revPBE+D3(BJ) predicts that MgZnCd2O4 (space group Cm) (1 + 1 superlattice) (remark: doubtful: it includes the strain energy of another functional's geometry) has an E_form of -1.43 eV/atom. PET-OMat-S (machine-learned potential) gives ordered Zr0.5Ti0.5Si0.5Ge0.5 (space group P2_1) (superlattice with a 2 + 2 repeat) an E_form of -0.76 eV/atom. MACE-MPA-0 (machine-learned potential) predicts that Pb3CdTe4 (space group C2/m) has an E_form of -0.40 eV/atom. PBE gives InGaPAs (space group Pmm2) an E_form of -0.28 eV/atom.